Simulation summary

| Compound | Symmetry | Case | Theory | Result |
|---|---|---|---|---|
| wurtzite GaN | - | Fe(Ga)–Be(i) center, charge +1, spin 2, about Cs symmetry | DD-PBE0 on HSE06 geometries | spin population summed over all Be atoms 0.00 electrons; spin population summed over all Fe atoms 3.54 electrons; spin population summed over all Ga atoms 0.08 electrons; spin population summed over all N atoms 0.38 electrons |
| β-Ga2O3 | C2/m | Be(Ga)–Li(Ga) center, charge 0, spin 1/2, on the Ga site with 4 O at a mean 1.84 Å and the Ga site with 4 O at a mean 1.84 Å, about C1 symmetry | PBEsol on HSE06 geometries | spin population summed over all Be atoms 0.00 electrons; spin population summed over all Ga atoms -0.01 electrons; spin population summed over all Li atoms 0.00 electrons; spin population summed over all O atoms 1.02 electrons |
| 4H-SiC | - | Be(Si)–Be(Si) center, 4H polytype, charge -1, spin 1/2, on the hexagonal site of Si and the hexagonal site of Si, about C1 symmetry | PBEsol on HSE06 geometries | spin population summed over all Be atoms 0.05 electrons; spin population summed over all C atoms 0.87 electrons; spin population summed over all Si atoms 0.08 electrons |